{"formula": "Pd2Pt2Fe3Mn", "sg": "Pmmm, #47", "xc": "AM05", "net moment [μB/atom]": 1.66}